Computed values

We ran HSE06 on Li2TiCrS4 in P2/m (remark: without LO-TO splitting) and found that its highest-frequency Γ mode without LO–TO splitting is 367 cm⁻¹.
When TiSn2Se6 in C2/m (-2.4% [010] uniaxial strain) is calculated with r2SCAN+D3(BJ), the lowest zone-center optical phonon frequency (negative if imaginary) is -108.9 cm⁻¹.